First-principles data

[GFN1-xTB (tight binding)] open-framework Si (Si24) (Cmcm, no. 63), sheared by +1.12% between the [010] and [001] axes: E_strain = 0.205 meV per atom, shear stress τ = 0.248 GPa
[MACE-MPA-0 (machine-learned potential)] ScSbO4 (Cmmm), -2% biaxial strain in the (010) plane: E_strain = 16.43 meV per atom, mean in-plane stress (negative in compression) = -11.30 GPa
[PET-MAD-S 1.6+D3(BJ) (machine-learned potential)] pyrite-type PbO2, sheared by +4.5% between the [110] and [001] axes: E_strain = 6.103 meV per atom, shear stress τ = 3.424 GPa
[WC] cubic BAs, -2% axial strain in the [001] direction: E_strain = 4.426 meV per atom, σ_uniaxial (tensile > 0) = -4.902 GPa
[r2SCAN] InGa2Al3Sb6 (P3m1, no. 156), -1% isotropic strain within the (11-20) plane: E_strain = 2.125 meV per atom, mean in-plane stress (negative in compression) = -1.140 GPa
[r2SCAN] Al2PBi (I-42d, no. 122), -3% axial strain in the [001] direction: E_strain = 4.524 meV per atom, σ_uniaxial (tensile > 0) = -1.818 GPa
[PBEsol] BaSnF6 (Fm-3m, no. 225), biaxially strained by +1.6% in the (001) plane, cell otherwise fixed: E_strain = 4.156 meV per atom, mean in-plane stress (negative in compression) = 1.672 GPa
[rev-vdW-DF2] rhombohedral graphite (C) (R-3m), -0.8% biaxial strain in the (0001) plane: E_strain = 4.681 meV per atom, mean in-plane stress (negative in compression) = -10.34 GPa
[MACE-MPA-0+D3(BJ) (machine-learned potential)] SrC2-I, biaxially strained by -4.5% in the (001) plane, cell otherwise fixed: E_strain = 44.80 meV per atom, mean in-plane stress (negative in compression) = -9.681 GPa
[optB86b-vdW] In2Si2O7 (C2/m, no. 12), -0.8% axial strain in the [010] direction: E_strain = 0.289 meV per atom, σ_uniaxial (tensile > 0) = -1.000 GPa
[SevenNet-0 (machine-learned potential)] Pb4SiGe3 (P3m1, no. 156), -1.5% isotropic strain within the (10-10) plane: E_strain = 1.480 meV per atom, mean in-plane stress (negative in compression) = -0.432 GPa
[PBEsol] CaMg5P4 (P-3m1, no. 164), +1.6% isotropic strain within the (0001) plane: E_strain = 4.542 meV per atom, mean in-plane stress (negative in compression) = 2.195 GPa
[optB88-vdW] NaRa2O6Br (Fm-3m, no. 225), -1.5% isotropic strain within the (001) plane: E_strain = 3.578 meV per atom, mean in-plane stress (negative in compression) = -2.430 GPa
[PBEsol] CsKBe2Br6 (Cm, no. 8), +0.75% isotropic strain within the (100) plane: E_strain = 0.381 meV per atom, mean in-plane stress (negative in compression) = 0.253 GPa
[PBEsol] chalcopyrite AgAlSe2, under uniaxial strain of +2% in the [100] direction, other dimensions fixed: E_strain = 2.367 meV per atom, σ_uniaxial (tensile > 0) = 1.561 GPa
[r2SCAN] LiTlZrF6 (P312), -3% biaxial strain in the (0001) plane: E_strain = 5.390 meV per atom, mean in-plane stress (negative in compression) = -1.740 GPa